Simulation summary

With rev-vdW-DF2, we obtain for the band of the skeletal bend at Mo bonded to three N and O (mixed with the Mo-N stretch of N bonded to C and Mo; skeletal bend at C bonded to three C and N; the higher in wavenumber of 2 such; one mode per cell) at the reacting site after the step O-H* + Mo(NtBu)2(NMe2)2 → O-Mo(NtBu)2(NMe2)* + HNMe2 on α-cristobalite SiO2(101) surface with 4.9 single silanol groups per nm² (1.6 nm² supercell) (remark: not checked against measurements; the product may have lower forms) an infrared intensity (per cell, field normal to the surface) of 5.7 km/mol.